Calculated properties

Crystal & Space group & System & Functional & Remark & Result \\
\hline
ThMnB4 & Pbam & double counting: fixed, bands: r2scan, kelvin: 600 & r2SCAN+DMFT at 600 K with a fixed double counting, paramagnetic, with an assumed rate for phonons & with mostly assumed scattering & ρ_DMFT(600 K) 137 micro-ohm cm \\
CaDy3CrMn3B16 & Pm & double counting: fixed, bands: r2scan, kelvin: 600 & r2SCAN+DMFT at 600 K with a fixed double counting, paramagnetic, with an assumed rate for phonons & - & ρ_DMFT(600 K) 323 micro-ohm cm \\
GaNiCoFe & F4̄3m, #216 & double counting: fixed, bands: r2scan, kelvin: 600 & r2SCAN+DMFT at 600 K with a fixed double counting, paramagnetic, with an assumed rate for phonons & - & ρ_DMFT(600 K) 170 micro-ohm cm; thermoelectric power calculated within DMFT at 600 K -26 μV/K \\
rutile CrO₂ & - & double counting: following, bands: r2scan, kelvin: 600 & r2SCAN+DMFT at 600 K, paramagnetic, with an assumed rate for phonons & - & ρ_DMFT(600 K) 539 micro-ohm cm; thermoelectric power calculated within DMFT at 600 K 13 μV/K \\